DFT results

Formula; Space group; Case; Functional; Remark; Result
bixbyite indium oxide; -; Hᵢ–N_{O} center, charge +1, spin 1/2, about C1 symmetry, nucleus: In with 5 O at 2.09 to 2.20 Å and 1 N at 2.55 Å, 2.55 Å from the atom with the most spin; HSE06 hybrid DFT; this charge is never the stable one; "¹¹⁵In nuclear quadrupole coupling constant -105 MHz; η_EFG 0.75; local spin population from Voronoi analysis 0.013 electrons; atomic s spin population ρs (PAW sphere) -0.007 electrons; spin-up minus spin-down p occupation in the atom's PAW sphere 0.001 electrons; atomic d spin population ρd (PAW sphere) 0.011 electrons"
IGZO; P2/m; V_{Zn}–W_{In} center, Ga and Zn ordered in rows, charge +2, spin 1/2, on the In site with 6 O at a mean 2.19 Å, about C1 symmetry, nucleus: In with 6 O at 2.13 to 2.29 Å, 3.27 Å from the atom with the most spin; PBEsol on HSE06 geometries; not fully relaxed; "¹¹⁵In nuclear quadrupole coupling constant 194 MHz; local spin population from Voronoi analysis -0.001 electrons"